First-principles data

SrHfO3 (space group Pnma), (001) surface, 5.7 Å film
functional: PBEsol
specific surface energy: 1.24 J m⁻²

Au1 Ga1 (001) (space group Pnma), 12.9-Å-thick slab
functional: optB88-vdW
remark: doubtful: it includes the strain energy of another functional's geometry
specific surface energy: 0.97 J m⁻²

strontianite (SrCO3) (space group Pnma), (001) surface, 12.6 Å film
functional: LAK
remark: doubtful: it includes the strain energy of another functional's geometry
specific surface energy: 0.78 J m⁻²

Al1 As1 Ge1 Se1 (110) (space group P4/mmm), 8.2-Å-thick slab
functional: PET-OMat-S (machine-learned potential)
specific surface energy: 0.28 J m⁻²

F2 H1 Na3 (001) (space group C2/m), 12.7-Å-thick slab
functional: LDA
specific surface energy: 0.56 J m⁻²

PtAu (space group P-6m2), (11-20) surface, 9.7 Å film
functional: PET-OMAD-S (machine-learned potential)
specific surface energy: 1.57 J m⁻²

Ni1 Si1 (100) (space group Pmmn), 5.9-Å-thick slab
functional: SevenNet-0 (machine-learned potential)
remark: doubtful
specific surface energy: 1.26 J m⁻²

ordered Mg0.25Cd0.75S (010) (space group P2_1/m), 5.7-Å-thick slab
functional: PBEsol
specific surface energy: 0.89 J m⁻²

Li2 Mg1 Tl1 (110) (space group Fm-3m), 7.1-Å-thick slab
functional: optB86b-vdW
remark: doubtful: it includes the strain energy of another functional's geometry
specific surface energy: 0.73 J m⁻²

Ge2 Si2 Ta1 Ti1 (100) (space group C2), 10.6-Å-thick slab
functional: LDA
remark: doubtful: it includes the strain energy of another functional's geometry
specific surface energy: 2.00 J m⁻²

As2 Ga3 P1 (11-20) (space group P3m1), 5.9-Å-thick slab
functional: PET-OMat-S (machine-learned potential)
specific surface energy: 0.63 J m⁻²

Ag1 Ga1 Se1 Te1 (11-20) (space group P3m1), 7.7-Å-thick slab
functional: PBE+D3(BJ)
remark: doubtful: it includes the strain energy of another functional's geometry
specific surface energy: 0.02 J m⁻²

cubic InN (110), 14.3-Å-thick slab
functional: WC
remark: doubtful: it includes the strain energy of another functional's geometry
specific surface energy: 1.40 J m⁻²

Cd3 Se1 Te2 (11-20) (space group P3m1), 6.9-Å-thick slab
functional: PET-MAD-S 1.6 (machine-learned potential)
specific surface energy: 0.32 J m⁻²

Ag1 Al1 (11-20) (space group P-6m2), 8.8-Å-thick slab
functional: PBE
remark: doubtful: it includes the strain energy of another functional's geometry
specific surface energy: 0.87 J m⁻²

Fe1 Ru3 (0001) (space group P6_3/mmc), 4.2-Å-thick slab
functional: PBEsol
remark: doubtful
specific surface energy: 2.93 J m⁻²

ordered Cd0.5Zn0.5 (11-20) (space group P-6m2), 7.3-Å-thick slab
functional: PW91
remark: doubtful: it includes the strain energy of another functional's geometry
specific surface energy: 0.43 J m⁻²

Mn1 Zn1 (110) (space group Pm-3m), 6.2-Å-thick slab
functional: PBE
remark: doubtful: it includes the strain energy of another functional's geometry
specific surface energy: 1.53 J m⁻²

Nd1 Rh2 Si2 (100) (space group I4/mmm), 8.0-Å-thick slab
functional: CHGNet 0.3.0 (machine-learned potential)
specific surface energy: 0.96 J m⁻²

S1 Si1 Zr1 (100) (space group P4/nmm), 7.0-Å-thick slab
functional: PBE
remark: doubtful: it includes the strain energy of another functional's geometry
specific surface energy: 1.52 J m⁻²

In1 N5 Sc2 Y2 (010) (space group Immm), 7.0-Å-thick slab
functional: revTPSS
remark: doubtful: it includes the strain energy of another functional's geometry
specific surface energy: 1.11 J m⁻²

ordered Zr0.5Ti0.5Si (010) (space group Pmn2_1), 20.1-Å-thick slab
functional: SevenNet-l3i5 (machine-learned potential)
specific surface energy: 2.22 J m⁻²

Cu5 Ni2 (100) (space group C2/m), 8.2-Å-thick slab
functional: PBEsol
specific surface energy: 2.11 J m⁻²

CdSnP2 chalcopyrite (110), 8.3-Å-thick slab
functional: optB88-vdW
specific surface energy: 0.73 J m⁻²

B4 V3 (100) (space group Immm), 7.4-Å-thick slab
functional: LDA
remark: doubtful: it includes the strain energy of another functional's geometry
specific surface energy: 4.42 J m⁻²

beta-Co (001), 8.7-Å-thick slab
functional: EAM (force field)
specific surface energy: 2.42 J m⁻²
observed: Co (Fm-3m): mean surface energy = 2.282 J/m² (high temperature, near melting point)

CdGeP2 (space group R3m), (11-20) surface, 8.0 Å film
functional: PBEsol
specific surface energy: 0.41 J m⁻²

monoclinic CoGe (100), 5.7-Å-thick slab
functional: SevenNet-0 (machine-learned potential)
specific surface energy: 1.65 J m⁻²

Mo1 Ni1 Pt1 (100) (space group Imm2), 6.7-Å-thick slab
functional: PET-OMat-S (machine-learned potential)
specific surface energy: 2.51 J m⁻²

ordered TiSi0.5Ge0.5 (010) (space group C2/m), 5.4-Å-thick slab
functional: r2SCAN
specific surface energy: 1.71 J m⁻²

H1 Li4 P1 (001) (space group I4_1/a), 15.1-Å-thick slab
functional: WC
remark: doubtful: it includes the strain energy of another functional's geometry
specific surface energy: 0.73 J m⁻²

Si1 Ti1 Y1 (100) (space group P4/nmm), 4.0-Å-thick slab
functional: BLYP
remark: doubtful: it includes the strain energy of another functional's geometry
specific surface energy: 1.26 J m⁻²